Simulation summary

tetragonal WPdNi₂Ge₂ (P4mm, tetragonal), neutral interstitial boron (Bᵢ), 24-atom supercell, referenced to the pure elements by r2SCAN+rVV10 -> energy of formation 0.95 eV
MgHfPt2Sb2 (Fdd2), neutral Mg-on-Pt antisite, 24-atom cell, from the pure elements by PBEsol -> energy of formation 4.21 eV